TlBaPaS4 (I4mm) | r²SCAN+rVV10 | hole effective mass in the ab plane: 1.4 mₑ | hole effective mass along [001]: 0.70 mₑ
ScIr3Al2 (P4/mmm) | DFT-r2SCAN | electronic density of states at the Fermi level N(EF): 0.30 per eV per atom